DFT results

At the GFN1-xTB (tight binding) level, WSSe in P-6m2, No. 187 (ordered, space group P-6m2, 5% unlike pairs) shows an E − E(P3m1 ordering) of 5.196 meV per atom.
According to GFN1-xTB (tight binding), W2SSe3 in P-3m1, No. 164 has an E − E(P3m1 ordering) of 4.510 meV per atom.
At the PBEsol level, Cd2Zn2Se2TeS in P3, No. 143 shows an E − E(P3m1 ordering) of -19.63 meV per atom and a directionally averaged hole effective mass (harmonic mean) of 0.234 m_0.
According to revPBE, W2S3Se in P-6m2, No. 187 (ordered, space group P-6m2, 20% unlike pairs) (remark: doubtful: it includes the strain energy of another functional's geometry) has an E − E(P3m1 ordering) of 0.695 meV per atom.